| formula | functional | remark | reaction energy with each species adsorbed separately [eV] |
|---|---|---|---|
| dissociation of adsorbed SiH$_3$Cl into SiH$_3$* and Cl* on Si-terminated Mo$_5$Si$_3$(110) | RPBE//rev-vdW-DF2 | not checked against measurements | -0.72 |
| the reaction CH2C(O)CHCHC(CC)CC* → CH2C(O)CHCC(CC)CC* + H* on Ru(10-11) | RPBE//rev-vdW-DF2 | not checked against measurements | 0.25 |